Calculated properties

Calculations on the Va(Al)-Sc(Al) associate in wurtzite AlN (charge 0, spin 3/2, about Cs symmetry, nucleus: N with 3 Al at 1.88 to 1.91 Å, 3.5 Å from the atom with the most spin) with r²SCAN on HSE06 geometries yield a ¹⁴N nuclear quadrupole coupling constant of 4.44 MHz and a spin-up minus spin-down electron count in the atom's Voronoi cell of 0.697 electrons.
With DD-PBE0 on HSE06 geometries, we obtain for the Zn(Ga)-Zn(Ga) associate in wurtzite GaN (charge -1, spin 1/2, about Cs symmetry, nucleus: N with 3 Ga at 1.92 to 1.93 Å and 1 Zn at 2.02 Å, 3.21 Å from the atom with the most spin, mean of 2 alike) (remark: the sign means little, as η is near 1) a ¹⁴N nuclear quadrupole coupling constant of 0.48 MHz.
Calculations on N on O's site next to O on N's site in Si2N2O (Cmc21) (charge +1, spin 1/2, about C1 symmetry, nucleus: N with 2 Si at 1.66 to 1.70 Å, part of the defect and with the most spin) with r²SCAN on HSE06 geometries yield a ¹⁴N nuclear quadrupole coupling constant of 5.03 MHz and a spin-up minus spin-down electron count in the atom's Voronoi cell of 0.768 electrons.